DFT results

Ru (0001), bare, reaction CoCp(CO)2 → Co(C5H5)(CO)* + CO* (CoCp(CO)2 = dicarbonyl(cyclopentadienyl)cobalt) at a full inhibitor layer of aniline (bound by aniline → C6H6N* + ½ H2; 1.9 per nm²), surface cell area 1.57 nm²
functional: r²SCAN+rVV10
d(Co–C) of the reacting pair at the TS: 2.05 angstrom
d(Co–Ru) of the reacting pair at the TS: 2.55 angstrom
d(C–Ru) of the reacting pair at the TS: 2.03 angstrom